Simulation summary

Formula & System & Theory & Remark & Result \\
\hline
Zn-for-Ta substitution in amorphous Ta2N & averaged over the different sites & PBEsol on r2SCAN geometries & not checked against measurements; a learned potential made the glass & substitution energy (against bulk Zn and bulk Ta) 1.68 eV \\
wurtzite GaN with Nd on 16.7% of the cation sites & stress-free, one quasi-random Ga40Nd8N48 cell, uniform polarization reversal through the layered hexagonal structure & r2SCAN+rVV10 & - & mean travel of the anions relative to the cations 1.263 Å; effective charge of an anion over its travel -2.98 e \\
the reaction SiClF3* → SiClF2* + F* on Si-terminated C54-TiSi2(111) & - & RPBE//rev-vdW-DF2 & not checked against measurements & reaction energy (each species adsorbed separately) 0.03 eV \\
hydroxylated monoclinic HfO2(001), with 7.6 bridging OH per nm² & band of the skeletal bend at OH bonded to two Hf (mixed with the antisymmetric Hf-O stretch of OH bonded to two Hf; bend of OH bonded to two Hf; one mode per cell) at the reacting site before the step O-H* + HfCl4 → O-HfCl3* + HCl, 1.1 nm² cell & DFT (PBEsol) & such values missed their lab check in r2SCAN+rVV10; less sure, as it couples to atoms that were held & harmonic wavenumber 507 cm-1 \\
amorphous SiCN:H dielectric whose H atomic fraction is 39% (represented by Si36N22C28H54) & reaction Si-C + HF → Si-F + H-C of one molecule with one Si-C bond, single site selected for a low product, r(Si–C) = 1.89 Å, 1 H + 1 N + 2 C on the attacked Si, 1 H + 3 Si on the leaving C, angles to the bond 90°/110°/146° & r2SCAN+rVV10 & this method missed its lab check on reaction energies; the glass is a bond-switching model & free energy of reaction (each gas at 1 bar, 25 °C) -2.12 eV; free energy of reaction (each gas at 1 bar, 400 °C) -1.55 eV; free energy of reaction (each gas at 1 bar, 900 °C) -0.81 eV \\
the aqueous conversion of C6H6O7²⁻ (singlet, closed by a hydrogen bond from an acidic OH to another of its oxygens, protonated at alcohol O and carboxyl O) to C6H6O7²⁻ (singlet, protonated at alcohol O and carboxyl O) & ligand, in any protonation state: citrate & ωB97M-V/SMD//B3LYP-D4 with no outer waters & not checked against measurements & standard Gibbs energy change at 25 °C 19.9 kJ/mol \\
interstitial oxygen in amorphous indium gallium zinc oxide (In:Ga:Zn = 1:1:2) & site forming a peroxide in charge state 0, one O bonded to Ga (1.93 Å) and In (2.19 Å), the other to In (2.07 Å) and Zn (2.20 Å) & DFT (r2SCAN) & a learned potential made the glass; not checked against measurements, and a related check on crystals missed; one site in one model & transition level above valence band (0/-2) 0.60 eV \\
aqueous cleavage of the Si-Ge bond of Si(OSiH3)(GeH3)2-GeH3 (a cluster model of SiGe under its native oxide) by F⁻ & explicit solvation by 3 further H2O, 1 mol dm⁻³ etchant, associative mechanism as an alternative to the lowest route found & ωB97M-V/SMD//B3LYP-D4 & this method missed its lab check; rough, as a constrained structure stands in for a saddle; ωB97M-V's barriers for Ge and SiGe are far above those from measured etch rates & Gibbs energy barrier at 25 °C (largest rise from the reactants or any minimum reached first) 64.5 kJ/mol \\
amorphous InGaZnO4 (cooled at 3 K/ps) & Zn atom (neighbours O at 1.85, 1.87 and 2.00 Å; nearest metal Ga at 3.04 Å; 2.22 Å from the defect) at an O vacancy (charge +2; the missing O was bonded to 1 In, 1 Ga and 2 Zn; nearest metals Zn at 2.2 Å, In at 2.5 Å, Ga at 2.7 Å, Zn at 3.0 Å and In at 3.5 Å) & HSE06 on r2SCAN geometries & such values missed their lab check; a learned potential made the glass; includes a lasting rearrangement of the glass & quadrupole coupling C_Q of ⁶⁷Zn 51.3 MHz; field-gradient asymmetry η 0.64 \\
inverse perovskite Ba3OPb & DFT-r2SCAN optimised crystal structure & HSE06 + Boltzmann transport with a constant relaxation time & the same calculation in r2SCAN missed its lab check on Hall coefficients for a constant mean free path; without dispersion, so weakly bound layers or chains may lie too far apart; its Fermi surface is small, so slight doping could change this greatly; it has a gap, or nearly one, in some functional, so may be no metal; the mean Hall coefficient's sign depends on the scattering that is assumed; may not be converged & ordinary weak-field Hall coefficient at 295 K (negative if electron-like) 80.8 ×10⁻¹⁰ m³/C \\
rutile-structured TiO2 with 2 bismuth substituted for titanium and 1 missing oxygen atom per 16 formula units & most stable configuration found, cell and ions fully relaxed, Cm symmetry, ideal rutile axes (a ≤ b) & DFT (LDA) & the same calculation in PBEsol on the r2SCAN+rVV10 structure missed its lab check; the rutile cell can't hold a distortion that may lower it & optical permittivity along a 7.36; optical permittivity along b 7.36; optical permittivity along c 8.52 \\
the gas-phase reaction SeMe(iBu) → SeMe + iBu & - & r2SCAN-D4//PBE0-D3(BJ) & - & bond dissociation enthalpy at 298 K 238.5 kJ/mol \\